Simulation summary

FeSi-type PtAl; PBEsol; density ρ: 12.78 g/cc; density of states at the Fermi level: 0.15 per eV per atom [lab value: density 12.8 g/cm³ (X-ray)]
orthorhombic InAlP₂ (Pna2₁, no. 33); r2SCAN; density ρ: 3.69 g/cc; energy relative to the most stable decomposition products: 3 meV atom⁻¹; E_coh per atom: 3.75 eV atom⁻¹
rhombohedral La₆UO₁₂ (R-3, no. 148); r2SCAN; density ρ: 6.62 g/cc; energy relative to the most stable decomposition products: -54 meV atom⁻¹; E_coh per atom: 7.06 eV atom⁻¹
cubic Zr₄C₃N (Pm-3m, no. 221); r2SCAN; density ρ: 6.72 g/cc; energy relative to the most stable decomposition products: -1 meV atom⁻¹; E_coh per atom: 7.58 eV atom⁻¹; density of states at the Fermi level: 0.19 per eV per atom
M-YTaO₄ (C2/c, no. 15); r²SCAN+rVV10; density ρ: 7.61 g/cc; energy relative to the most stable decomposition products: -68 meV atom⁻¹; E_coh per atom: 7.63 eV atom⁻¹ [lab value: YTaO4 (phase not stated): density 7.5 g/cm³ (Nb-activated phosphor)]
HfHg (P4/nmm); r2SCAN; density ρ: 14.69 g/cc; energy relative to the most stable decomposition products: 42 meV atom⁻¹; E_coh per atom: 3.50 eV atom⁻¹; density of states at the Fermi level: 0.69 per eV per atom
trigonal ZrRh₂P₂ (P-3m1, no. 164); r2SCAN; density ρ: 7.57 g/cc; energy relative to the most stable decomposition products: 16 meV atom⁻¹; E_coh per atom: 5.80 eV atom⁻¹; density of states at the Fermi level: 0.43 per eV per atom
monoclinic LiNpSiO₅ (Cc, no. 9); r2SCAN; density ρ: 5.31 g/cc; energy relative to the most stable decomposition products: 59 meV atom⁻¹; E_coh per atom: 6.09 eV atom⁻¹